We ran r²SCAN on Ni2Sb3Te in Pm, monoclinic and found that its V/N is 21.6 Å³/atom.